Computed values

Crystal & Case & Method & Remark & Result \\
\hline
gaseous Hf(NMe2)4 & name: tetrakis(dimethylamido)hafnium (TDMAH) & binary-encounter-Bethe (BEB) theory on Hartree-Fock orbitals with an ωB97M-V threshold & not checked against measurements; Hartree-Fock's electronic state may differ from DFT's & total electron-impact ionization cross section at the peak 35.7 Å²; peak position of the electron-impact ionization cross section 76 eV \\
alpha-Al$_2$O$_3$ & H$_{\mathrm{i}}$–N$_{\mathrm{O}}$ complex, charge +1, spin 1/2, about C1 symmetry, nucleus: Al with 5 O at 1.78 to 1.99 Å and 1 N at 2.22 Å, 2.22 Å from the atom with the most spin & r²SCAN on HSE06 geometries & - & aluminum-27 nuclear quadrupole coupling eQV_zz/h 3.96 MHz; net spin within the atom's Voronoi cell 0.007 electrons \\